First-principles data

r²SCAN+rVV10 predicts that Cd(OH)Cl [P63mc] has a theoretical energy band gap of 3.1 eV.
r2SCAN gives Sb3AsSe6 [R3] a theoretical energy band gap of 1.4 eV.
DD-r²SCANH with spin-orbit coupling gives magnesium hafnate [R$\bar{3}$] a theoretical energy band gap of 8.1 eV.
an optimally tuned hybrid with spin-orbit coupling gives Ag$_{2}$GaAlO$_{4}$ [P$\bar{3}$m1] a theoretical energy band gap of 3.2 eV.
HSE06 predicts that Cu$_{3}$VSe$_{2}$S$_{2}$ [Cmm2] has a theoretical energy band gap of 1.8 eV.
HSE06 with spin-orbit coupling predicts that NaTlS$_{3}$ [Cmc2$_{1}$] has a theoretical energy band gap of 1.7 eV.
r2SCAN predicts that Cu$_{2}$MgGeSe$_{4}$ [I$\bar{4}$] has a theoretical energy band gap of 0.5 eV.
DD-r²SCANH with spin-orbit coupling gives La2Ti2O7 [Cmc21] a theoretical energy band gap of 5.0 eV. When La2Ti2O7 (P21) is measured, the optical gap is 4.0 eV.
DD-RSH-CAM with spin-orbit coupling predicts that Ag2CdSiTe3Se [Cm] has a theoretical energy band gap of 1.2 eV.
HSE06 predicts that Ba3(BO3)As [P63/mmc] has a theoretical energy band gap of 2.2 eV.
HSE06 gives antifluorite K2Se [Fm-3m] a theoretical energy band gap of 3.1 eV.
HSE06+D3 gives TlBrF [P4/mbm] a theoretical energy band gap of 2.5 eV.